Computed values

Crystal; Symmetry; Case; Functional; Metastable (2−/3−) thermodynamic transition level above the valence band edge [eV]; Metastable (2−/3−) thermodynamic transition level below the conduction band edge [eV]
monoclinic HfO2; P21/c; In-Ba pair (In_{Hf}–Ba_{Hf}); HSE; 2.07; 3.61